formula  space group  case  theory  result
W₃S₂Se₄  #156  +1.5% uniaxial strain parallel to [112̄0]  HSE06+D3  average transverse strain -0.249 %
TiTa3C4  C2/m  -  GGA-PBEsol  mean density of states in a window of roughly ±0.2 eV centred on EF 0.307 states/eV per atom
TaMo8  I4/mmm  +0.5% biaxial strain in the (100) plane  EAM (force field)  average volume per atom 16 Å³/atom
In₄NPBi₂  #156  under 2 GPa  PET-OMAD-S (machine-learned potential)  average volume per atom 24 Å³/atom